WO3 (P21/c), K_i defect, best-case growth conditions for incorporation, μ_K = -3.17 eV with the elemental standard state as zero by r2SCAN with HSE06 band edges + a hydrogenic model with r2SCAN's band mass (remark: a lower state may be missing; not checked against measurements) → formation energy at the VBM for charge state 0 1.48 eV
zinc-blende AlP, Ni_Al defect, optimal growth conditions for doping, Ni at -0.66 eV and Al at -1.19 eV on a chemical-potential scale where the pure elements are 0 by r2SCAN with HSE06 band edges (remark: not checked against measurements) → formation energy at the VBM for charge state 0 1.93 eV, formation energy at the VBM for charge state -1 3.08 eV, formation energy at the VBM for charge state -2 5.40 eV, formation energy (E_F = E_g/2) 1.93 eV
molybdenite (MoS2) (P63/mmc), I_S defect, optimal growth conditions for doping, I at -1.06 eV and S at -1.49 eV on a chemical-potential scale where the pure elements are 0 by r2SCAN+rVV10 with HSE06 band edges (remark: not converged with the cell's size; not checked against measurements) → formation energy at the VBM for charge state +1 1.09 eV, formation energy at the VBM for charge state 0 2.15 eV, formation energy at the VBM for charge state -1 3.50 eV, formation energy (E_F = E_g/2) 1.83 eV
ZnTe, H_i defect, best-case growth conditions for incorporation, μ_H = -0.71 eV with the elemental standard state as zero by r2SCAN+rVV10 with HSE06 band edges (remark: not checked against measurements) → formation energy at the VBM for charge state +1 1.28 eV, formation energy at the VBM for charge state -1 3.35 eV, formation energy (E_F = E_g/2) 2.19 eV
InAl7N8 (Cm), W_i defect, ordered alloy, Δμ_W = -1.09 eV relative to the elemental phase by r2SCAN with HSE06 band edges (remark: a lower state may be missing; an unsure finite-size correction; not checked against measurements) → formation energy at the VBM for charge state +6 1.24 eV, formation energy at the VBM for charge state +5 1.32 eV, formation energy at the VBM for charge state +4 1.54 eV, formation energy at the VBM for charge state +3 2.76 eV
orthorhombic Ta3N5, Cu_Ta defect, site 8f (6 N, ⟨d⟩ = 2.09 Å), Δμ(Cu) = 0 eV, Δμ(Ta) = -1.68 eV by r2SCAN with HSE06 band edges (remark: not checked against measurements) → formation energy at the VBM for charge state -4 11.81 eV, formation energy (E_F = E_g/2) 6.01 eV
ordered inverse spinel Zn2SnO4 (P4122), Bi_Zn defect, Wyckoff 4c, CN = 4 (O), d_avg = 1.99 Å, growth conditions minimizing the formation energy, with μ_Bi − μ_Bi(element) = 0 eV and μ_Zn − μ_Zn(element) = -1.03 eV by r2SCAN with HSE06 band edges + a hydrogenic model with r2SCAN's band mass (remark: not checked against measurements) → formation energy at the VBM for charge state 0 1.70 eV
B-Ta2O5 (C2/c), Mo_i defect, chemical potentials referenced to the elemental phases by HSE (remark: a lower state may be missing; an unsure finite-size correction; a hybrid suits this metal reservoir poorly; not checked against measurements) → formation energy at the VBM for charge state +6 -15.22 eV
rutile MgF2, As_Mg defect, optimal growth conditions for doping, As at 0 eV and Mg at -5.46 eV on a chemical-potential scale where the pure elements are 0 by r2SCAN with HSE06 band edges (remark: not checked against measurements) → formation energy at the VBM for charge state +1 -2.82 eV, formation energy at the VBM for charge state 0 3.27 eV, formation energy at the VBM for charge state -1 10.78 eV, formation energy at the VBM for charge state -2 18.92 eV, formation energy (E_F = E_g/2) 1.92 eV
α-quartz GeO2 (P3121), interstitial Cu, in the growth that favours it most, with chemical potentials relative to the elements of 0 eV for Cu by r2SCAN with HSE06 band edges (remark: a lower state may be missing; not checked against measurements) → formation energy at the VBM for charge state +1 -2.28 eV, formation energy (E_F = E_g/2) 0.47 eV
B-Nb2O5 (C2/c), Ta_i defect, chemical potentials referenced to the elemental phases by HSE (remark: a lower state may be missing; the guest may have taken a host atom's site; a hybrid suits this metal reservoir poorly; not checked against measurements) → formation energy at the VBM for charge state +3 -11.66 eV, formation energy at the VBM for charge state +2 -8.13 eV
monoclinic As2Se3 (P21/c), Cu on As's site, on the 4e site with 3 Se neighbours at a mean 2.43 Å, in the growth that favours it most, with chemical potentials relative to the elements of -0.31 eV for Cu and -0.24 eV for As by r2SCAN+rVV10 with HSE06 band edges (remark: not checked against measurements) → formation energy at the VBM for charge state +3 1.48 eV, formation energy at the VBM for charge state +2 0.56 eV, formation energy at the VBM for charge state +1 1.10 eV, formation energy at the VBM for charge state 0 1.36 eV, formation energy at the VBM for charge state -2 3.40 eV
wurtzite CdSe (P63mc), H on Se's site, in the growth that favours it most, with chemical potentials relative to the elements of -0.71 eV for H and -1.45 eV for Se by r2SCAN+rVV10 with HSE06 band edges + a hydrogenic model with r2SCAN's band mass (remark: not checked against measurements) → formation energy at the VBM for charge state 0 2.44 eV
CuAu-I GaAlAs2, Ir_Al defect, atomically ordered alloy, growth limit most favourable to defect formation, iridium and aluminum chemical potentials of -1.11 and -0.96 eV, respectively, measured from the elements by r2SCAN with HSE06 band edges (remark: not checked against measurements) → formation energy at the VBM for charge state +2 1.95 eV, formation energy at the VBM for charge state -1 4.11 eV, formation energy at the VBM for charge state -2 5.95 eV
diamond (C), Au_C defect, optimal growth conditions for doping, Au at 0 eV and C at 0.12 eV on a chemical-potential scale where the pure elements are 0 by r2SCAN with HSE06 band edges (remark: not converged with the cell's size; not checked against measurements) → formation energy at the VBM for charge state +1 13.69 eV, formation energy at the VBM for charge state 0 15.55 eV, formation energy at the VBM for charge state -1 19.17 eV, formation energy at the VBM for charge state -2 23.89 eV, formation energy (E_F = E_g/2) 15.55 eV
ZnInGaO4 (R3m), Ti on Ga's site, in the growth that favours it most, with chemical potentials relative to the elements of -3.92 eV for Ti and -0.8 eV for Ga by r2SCAN with HSE06 band edges (remark: not checked against measurements) → formation energy at the VBM for charge state +1 -2.67 eV, formation energy (E_F = E_g/2) -1.15 eV